Mo$_6$NbW$_3$ [P2$_1$/m], (100) facet, film 14.9 angstroms in thickness by r²SCAN+SOC => density of electronic states g(E) within roughly 0.2 eV on either side of the Fermi level 0.667 states/eV per atom
BaSrCa4P4 [C2/m] by B3LYP => computed bandgap energy 2.80 eV
AlIn$_4$Mg$_2$Sn$_4$Zn [I222] by vdW-DF3-opt1 (remark: doubtful: it includes the strain energy of another functional's geometry) => mixing energy relative to MgIn$_2$ZnSn$_2$ and MgIn$_2$AlSn$_2$ in the Ibam structure 1.700 meV atom⁻¹
zircon-type hafnium(IV) silicate, Ag at the Si position, 1 out of 6 by hybrid DFT (HSE06) => computed max. energy gap near E$_F$ 3.694 eV, computed gap between the highest occupied and lowest unoccupied levels 2.055 eV, net μ$_{spin}$ per cell 1 μ_B, maximum local spin moment 0.369 μ_B [observed: undoped HfSiO4 (amorphous): band gap 6.0 eV]